formula	space group	system	functional	calculated band gap [eV]
BaMg2N2	No. 164	at a pressure of 12 GPa	DFT (LDA)	0.8
LiInSSe	No. 24	uniaxial strain ε = -1.5% along [100]	hybrid DFT (HSE06)	2.9